Computed values

Calculations on UTeCl9 (P-1, triclinic) with r2SCAN+rVV10 yield a chlorine 3p occupation number per atom of 5.2 and a Cl 3p-band center vs. VBM (occupied states) of -2.39 eV. With DFT (r2SCAN), we obtain for Hf2RhAl3 (P6_3/mmc, hexagonal) a hafnium 5d occupation number per atom of 3.0, an E_F-referenced center of mass of the occupied Hf 5d partial DOS of -1.97 eV, a rhodium 4d occupation number per atom of 8.4, an E_F-referenced center of mass of the occupied Rh 4d partial DOS of -3.02 eV, an aluminum 3p occupation number per atom of 2.3 and an E_F-referenced center of mass of the occupied Al 3p partial DOS of -3.50 eV. Calculations on ordered Mg0.5Zn0.5Au (I-4m2, tetragonal) with DFT (r2SCAN) yield a gold 5d occupation number per atom of 9.8, an E_F-referenced center of mass of the occupied Au 5d partial DOS of -5.11 eV, a zinc 3d occupation number per atom of 10 and an E_F-referenced center of mass of the occupied Zn 3d partial DOS of -7.79 eV. With r2SCAN+rVV10, we obtain for MgCdSn2P4 (I-4) a cadmium 4d occupation number per atom of 10, a Cd 4d-band center vs. VBM (occupied states) of -8.09 eV, a tin 5s occupation number per atom of 1.2, a Sn 5s-band center vs. VBM (occupied states) of -8.16 eV, a tin 5p occupation number per atom of 2.2 and a phosphorus 3p occupation number per atom of 4.2.